Computed values

When LaAu4 (I4/mmm, tetragonal) is calculated with PET-OMAD-S (machine-learned potential), the lowest Γ-point phonon frequency excluding acoustic modes (imaginary reported as negative) is 22.76 1/cm.

When PdAuAgSn (I-4m2, tetragonal) is calculated with r2SCAN meta-GGA, the lowest Γ-point phonon frequency excluding acoustic modes (imaginary reported as negative) is 82.37 1/cm.